Relaxed structures from a DFT study of amorphous Ta72Al18N10; melt-quenched

They can include metastable forms, forms that only their symmetry keeps from distorting, and reference structures, such as a clean host or a free molecule. Many lattices were held, and may come from another functional. Learned potentials proposed many of the starting structures, and made any amorphous part.

A cell of the glass (25 Al, 14 N and 101 Ta atoms), relaxed in PBEsol with its volume free:
140
Lattice="13.1819 0 0 0 13.1819 0 0 0 13.1819" pbc="T T T"
Al 10.863 11.356 0.082
Ta 8.708 12.95 0.053
Ta 0.949 1.019 0.235
Ta 6.327 9.139 0.301
Ta 3.913 2.472 0.356
Al 11.336 0.93 0.545
Ta 2.01 11.053 0.54
N 1.342 6.078 0.591
Ta 10.36 7.238 0.719
Al 8.953 4.403 0.803
N 7.266 0.804 1.05
Ta 7.727 6.881 1.134
Ta 8.954 9.87 1.141
Ta 1.899 8.028 1.247
Ta 12.441 9.361 1.164
Ta 6.015 4.464 1.533
Ta 3.044 5.091 1.466
Ta 11.557 3.636 1.598
Ta 3.84 12.955 1.663
Ta 9.025 1.863 1.827
Ta 4.923 7.047 1.812
Ta 6.597 11.847 1.805
Al 12.83 12.031 1.765
N 10.679 8.776 2.126
Ta 4.163 9.839 2.141
Ta 1.38 2.869 2.239
Ta 5.941 1.725 2.274
N 7.795 5.076 2.372
Ta 0.382 5.844 2.491
Ta 10.157 12.517 2.517
Al 1.581 0.197 2.9
Ta 12.192 1.371 3.023
Ta 6.703 8.995 3.013
N 11.742 5.25 3.067
Ta 9.718 5.286 3.149
Ta 1.697 10.581 3.132
Ta 3.583 2.121 3.606
Ta 9.331 8.119 3.567
Ta 2.821 7.066 3.705
Al 0.347 8.324 3.724
Ta 11.326 10.125 3.802
Al 8.378 10.874 3.822
Ta 7.48 3.558 3.882
Ta 4.767 4.754 3.999
Ta 7.145 6.385 3.965
Al 7.775 0.739 4.11
Al 5.214 13.082 4.124
Al 2.014 4.451 4.272
Ta 10.029 2.379 4.43
Ta 12.437 3.877 4.472
Ta 12.843 12.501 4.527
Ta 5.031 10.531 4.686
Ta 11.509 6.564 4.822
Al 1.054 1.913 4.883
Ta 4.968 7.731 4.985
Ta 9.925 12.728 5.127
N 10.666 8.477 5.229
Ta 2.811 12.098 5.179
Al 5.723 2.268 5.378
Al 9.042 4.724 5.644
Al 0.827 10.309 5.588
Ta 0.832 6.482 5.691
N 12.372 5.094 6.2
Ta 7.087 8.788 6.231
Ta 9.561 10.075 6.194
Al 7.227 11.836 6.159
Ta 11.829 1.272 6.321
Ta 3.452 5.632 6.311
Al 3.222 2.611 6.384
Ta 2.742 8.712 6.44
Ta 9.346 7.271 6.533
Ta 8.434 2.184 6.645
Ta 6.562 5.491 6.578
Ta 12.273 8.63 6.665
Ta 12.001 11.462 6.791
Ta 4.523 0.105 6.879
Ta 1.207 0.332 7.086
Ta 11.077 3.646 7.104
Ta 0.968 4.149 7.076
Ta 4.934 10.365 7.401
N 4.861 5.254 7.83
Ta 9.501 12.477 7.792
Ta 11.742 6.24 7.901
Ta 4.882 7.473 7.948
Al 5.614 2.667 8.003
Al 2.541 11.373 7.987
Al 6.962 0.373 8.22
N 0.486 11.962 8.243
Ta 8.8 4.985 8.321
Ta 1.645 6.697 8.332
N 6.343 8.998 8.304
N 9.737 7.003 8.578
Ta 10.382 9.11 8.726
Ta 0.066 2.423 8.823
Ta 3.01 1.562 8.934
Ta 7.541 10.765 8.872
Ta 10.284 1.678 9.027
Ta 3.272 4.454 9.048
Ta 7.705 7.594 9.066
Ta 0.208 10.143 9.241
Ta 11.733 12.351 9.267
Ta 2.753 8.83 9.375
Ta 6.13 5.199 9.476
Ta 7.792 2.886 9.771
Ta 1.005 0.054 10.012
N 12.182 1.044 9.989
Ta 10.611 4.039 9.964
N 11.438 10.425 9.993
Ta 5.046 12.43 9.98
Al 12.993 7.541 10.057
Ta 0.098 4.865 10.26
Ta 5.46 9.468 10.303
Al 4.149 6.799 10.376
Ta 10.446 6.698 10.548
Ta 7.862 0.329 10.673
Ta 5.061 2.188 10.69
Ta 2.765 10.94 10.79
Ta 9.593 11.109 10.785
N 6.483 3.914 11.135
Ta 2.113 2.876 11.229
Al 10.662 0.245 11.395
Ta 12.368 2.373 11.572
Ta 8.235 5.223 11.585
Ta 11.419 9.136 11.636
Al 6.307 7.136 11.725
Ta 2.051 6.263 11.784
Ta 7.163 11.101 11.837
Ta 3.117 0.275 11.884
Al 8.661 8.459 11.852
Ta 1.071 9.106 11.89
Ta 4.745 4.784 12.088
Ta 0.016 11.785 12.066
Ta 9.624 2.539 12.187
Al 11.152 4.825 12.409
Ta 3.765 8.528 12.496
Ta 5.792 0.34 12.732
Ta 6.996 2.71 12.776
Ta 12.772 6.919 12.784
Ta 4.65 11.158 12.757
Ta 0.677 4.136 13.177

A cell of the glass (25 Al, 14 N and 101 Ta atoms), relaxed in PBEsol with its volume free:
140
Lattice="13.1726 0 0 0 13.1726 0 0 0 13.1726" pbc="T T T"
N 1.305 6.882 0.035
Ta 9.419 11.162 0.037
Al 10.323 5.567 0.202
Ta 7.747 5.972 0.232
Ta 4.829 6.107 0.205
Ta 4.274 9.222 0.255
Ta 11.924 11.996 0.263
Ta 0.859 2.574 0.517
Ta 3.797 1.31 0.638
Ta 8.994 8.483 0.6
Ta 1.179 0.09 0.745
Ta 7.543 0.115 0.917
Al 6.162 3.056 0.99
Ta 1.59 10.513 1.042
Ta 9.038 3.077 1.169
Ta 1.707 5.196 1.19
N 2.658 3.167 1.332
Ta 5.134 11.809 1.394
Al 6.326 8.068 1.518
N 2.855 8.788 1.595
Ta 11.556 1.349 1.671
Ta 11.983 4.198 1.732
Ta 12.276 9.585 1.694
Ta 1.144 7.809 2.044
N 7.409 1.872 2.14
Al 11.58 6.957 2.138
Ta 7.54 10.351 2.245
Ta 4.173 4.061 2.419
Ta 3.758 7.032 2.48
Ta 6.304 5.597 2.635
Ta 10.075 11.712 2.748
Ta 9.396 5.314 2.761
Al 12.756 12.065 2.8
Al 2.664 12.408 2.761
Ta 5.449 1.123 2.897
N 0.418 4.507 2.982
Ta 2.531 1.913 3.126
Al 10.239 8.954 3.089
Ta 3.846 9.969 3.061
N 4.52 12.249 3.322
Ta 8.521 0.634 3.543
Ta 8.092 7.439 3.493
Al 10.349 2.839 3.662
Ta 7.444 3.232 3.77
Ta 0.004 2.541 3.936
N 8.248 11.628 3.908
Ta 1.923 4.964 4.237
Ta 1.258 10.395 4.278
Ta 12.149 5.28 4.415
Ta 12.893 8.096 4.415
Ta 6.177 11.574 4.358
Ta 5.701 8.439 4.494
Ta 11.233 0.311 4.767
Al 4.444 5.881 4.825
Ta 8.473 9.69 4.844
Ta 1.011 13.136 4.781
Ta 2.676 7.916 4.864
Ta 11.495 10.54 4.947
Ta 4.729 3.166 5.001
Ta 3.916 0.188 5.066
Al 6.914 5.583 5.146
Ta 10.327 7.421 5.448
Al 6.507 0.995 5.534
Al 9.409 4.741 5.467
Al 3.936 10.378 5.751
Ta 2.3 2.264 5.886
Ta 8.524 12.188 6.011
Ta 9.178 1.734 6.129
Al 11.38 3.126 6.133
Ta 7.159 3.381 6.642
Ta 0.534 3.984 6.635
Ta 0.66 6.628 6.606
Ta 13.039 1.168 6.837
Ta 7.793 7.401 6.854
Ta 1.563 9.349 6.888
Ta 6.524 9.982 6.864
N 9.595 6.25 7.045
N 2.597 7.335 6.97
Al 12.989 11.562 6.953
Ta 3.047 5.058 7.105
Ta 4.631 7.768 7.129
Al 12.078 8.609 7.145
Ta 9.568 9.77 7.182
Ta 2.34 12.536 7.16
Ta 5.307 12.42 7.348
Ta 11.597 5.577 7.521
Ta 4.617 2.001 7.563
Ta 5.737 5.31 7.66
Ta 10.604 12.831 7.797
N 8.479 2.548 8.189
Ta 7.503 0.696 8.307
Ta 9.159 4.552 8.262
Al 3.973 10.184 8.3
Ta 1.849 2.222 8.691
Ta 9.934 7.574 8.732
Al 8.236 11.351 8.711
Ta 12.241 2.816 9.027
Ta 2.241 7.582 9.045
Ta 11.57 10.361 9.094
Ta 0.726 5.202 9.223
Ta 6.7 8.734 9.184
Al 0.152 13.057 9.217
Ta 6.828 3.211 9.437
Ta 1.242 10.255 9.379
N 9.275 13.155 9.386
Ta 3.089 12.408 9.648
Ta 3.705 4.069 9.74
N 5.725 4.954 9.72
Ta 12.719 7.649 9.777
Ta 9.71 2.009 9.868
Ta 7.563 6.163 9.926
Ta 4.702 6.767 10.017
Ta 5.826 11.348 10.013
Ta 4.971 1.222 10.118
Al 11.121 5.239 10.131
Ta 10.731 12.226 10.72
Ta 3.635 9.274 10.796
Ta 8.818 9.771 10.815
Ta 8.028 12.717 11.075
Al 0.994 3.552 11.191
Ta 2.249 1.163 11.401
Ta 8.901 4.166 11.481
Al 9.525 7.179 11.487
Ta 0.578 11.626 11.492
Ta 2.49 6.151 11.588
Ta 12.575 1.058 11.692
Ta 6.009 4.421 11.756
Ta 6.555 7.913 11.843
Ta 11.383 9.379 11.81
Al 7.3 1.977 11.882
N 4.326 7.585 11.956
Ta 1.031 8.645 12.105
Ta 11.407 3.357 12.202
Al 5.624 13.055 12.244
Al 12.796 6.09 12.301
Ta 3.366 11.68 12.255
Ta 3.433 3.677 12.554
Ta 9.873 0.95 12.701
Ta 6.729 10.566 12.69
N 13.01 10.201 12.932

A cell of the glass (25 Al, 14 N and 101 Ta atoms), relaxed in PBEsol with its volume free:
140
Lattice="13.164 0 0 0 13.164 0 0 0 13.164" pbc="T T T"
Al 5.324 3.229 0.007
Ta 2.154 6.841 0.027
Ta 8.885 12.323 0.205
Ta 13.075 2.84 0.505
Ta 7.98 7.365 0.496
Ta 2.336 12.221 0.797
Ta 6.953 1.239 1.012
Al 4.161 5.343 1.066
Ta 12.466 5.343 1.065
Ta 5.284 8.51 1.112
Ta 2.45 2.114 1.369
Ta 1.917 9.464 1.374
Al 4.56 0.315 1.582
Ta 0.054 0.424 1.599
Ta 10.484 1.752 1.602
Al 6.944 4.603 1.638
Ta 11.025 11.986 1.562
Ta 6.591 11.566 1.71
Ta 9.678 4.765 1.907
Ta 10.708 7.357 2.149
Ta 8.802 9.836 2.074
N 11.502 3.636 2.241
Ta 1.934 4.692 2.447
Al 0.589 7.289 2.413
Ta 12.087 9.564 2.385
N 3.641 9.142 2.606
Ta 4.844 2.965 2.81
Ta 3.801 11.184 2.8
Ta 3.242 7.156 2.892
Al 7.875 2.428 3.098
Al 5.676 6.434 3.084
Ta 8.079 7.159 3.107
Ta 0.569 11.504 3.077
Ta 13.136 2.606 3.236
Ta 8.907 13.071 3.189
Ta 2.622 0.528 3.521
Ta 5.701 9.113 3.664
N 5.818 11.288 3.668
Ta 12.222 5.267 3.753
N 7.787 9.085 3.939
Ta 5.848 0.271 3.963
Ta 10.33 3.127 4.244
N 0.913 4.301 4.23
Ta 1.937 9.282 4.172
Ta 11.607 0.49 4.278
Ta 10.709 11.201 4.336
N 4.223 1.692 4.411
Ta 7.335 4.646 4.379
Ta 9.771 8.796 4.649
Al 4.246 5.133 4.667
Ta 12.382 7.807 4.708
Ta 2.595 3.107 4.808
Ta 7.603 11.002 4.826
Ta 1.618 6.166 5.068
Ta 9.765 6.037 5.191
Ta 4.524 11.064 5.378
Ta 5.552 2.809 5.639
N 9.011 4.019 5.585
Al 0.904 1.17 5.654
Ta 8.329 1.854 5.719
Ta 4.312 7.699 5.651
Ta 1.807 11.793 5.675
Ta 12.775 3.543 5.86
Ta 7.029 7.196 5.922
Ta 12.72 10.031 5.932
Ta 3.836 0.535 6.134
N 9.041 7.75 6.429
Al 12.35 6.017 6.603
Ta 9.533 12.445 6.56
Al 10.932 1.609 6.782
Ta 2.513 9.247 6.774
Ta 6.473 13.075 6.922
N 7.727 11.446 7.035
Al 12.494 12.619 7.008
Al 1.761 4.423 7.133
Ta 7.593 4.431 7.077
Al 10.901 8.029 7.176
Ta 10.353 4.141 7.28
Ta 8.774 9.66 7.311
Ta 6.076 10.095 7.332
Ta 4.708 4.977 7.385
N 6.599 6.116 7.76
Al 3.44 2.531 7.916
Al 2.614 6.703 7.918
Ta 0.234 8.137 8.031
Ta 3.76 11.499 7.997
Ta 1.904 0.166 8.138
Ta 0.334 2.266 8.204
Al 6.057 2.628 8.334
Ta 8.616 6.842 8.347
Ta 11.202 10.601 8.338
Ta 8.584 1.686 8.431
Ta 5.252 7.595 8.353
Ta 0.913 10.797 8.439
Ta 12.676 4.785 8.97
Al 10.481 13.059 9.02
Ta 8.086 11.67 9.283
Ta 4.983 0.421 9.443
Ta 11.109 2.445 9.509
Ta 2.964 8.931 9.486
Al 7.164 9.011 9.648
Ta 2.088 4.324 9.696
Ta 6.627 5.103 9.703
Ta 11.338 6.995 9.827
Al 9.523 4.677 9.981
Ta 9.705 9.15 10.025
Ta 5.168 10.622 10.141
Ta 12.997 12.838 10.082
Al 2.474 1.674 10.229
Ta 3.938 6.14 10.322
Ta 4.546 3.384 10.467
Ta 1.131 7.085 10.485
Ta 12.66 9.49 10.589
Ta 2.622 12.098 10.728
N 0.871 10.981 10.777
Al 0.151 2.65 10.939
Ta 6.859 2.22 11.047
Ta 8.225 6.944 11.12
Ta 9.355 1.292 11.198
Ta 10.473 11.501 11.266
N 4.682 12.363 11.264
N 3.022 7.698 11.378
Ta 5.134 8.249 11.605
Ta 12.893 5.196 11.684
Ta 6.717 12.555 11.651
Ta 2.292 9.569 11.988
Ta 4.126 0.984 12.238
Al 1.287 0.805 12.338
Al 10.784 3.409 12.309
Al 5.948 5.744 12.296
Ta 11.641 0.68 12.374
Ta 2.351 3.773 12.381
Ta 7.481 9.943 12.367
N 7.886 0.858 12.465
Ta 8.243 4.265 12.454
Ta 10.379 6.213 12.565
Ta 13.103 11.261 12.835
Ta 10.37 9.275 12.914
Ta 12.845 8.003 12.99
Ta 4.546 11.034 12.953
